transition-state theory on optB88-vdW//r2SCAN+rVV10 (no better than guessing on published processes) predicts that the initial uptake of tetraisopropoxohafnium with no inhibitor on clean Pt(111) vs. amorphous SiO₂ with 4.1 OH/nm² (p_precursor = 10 Pa) (remark: r2SCAN+rVV10 missed its lab check on sticking probabilities; first steps on ideal surfaces, not a film's selectivity; one patch of a glass that a learned potential made; the slab has a lower form; this approach missed its lab check on selectivity; uptake on Pt(111) may be too high) has a log10 of the ratio of the uptake rate on Pt(111) to that on SiO₂ at 150 °C of 0.0, a log10 of the ratio of the uptake rate on Pt(111) to that on SiO₂ at 250 °C of 0.0 and a log10 of the ratio of the uptake rate on Pt(111) to that on SiO₂ at 350 °C of 0.0.